Calculated properties

* NiSi2 (space group Fm-3m), interstitial H, another low site, H next to 1 Ni and 2 Si, 1.39 Å from the nearest ideal Si site: r2SCAN lowest of the three local vibrational mode energies of H (host atoms fixed) 43 meV, energy quantum of the second-highest of the three localised hydrogen vibrations with the host held fixed 164 meV, highest of the three localised-mode energies of hydrogen (frozen host) 183 meV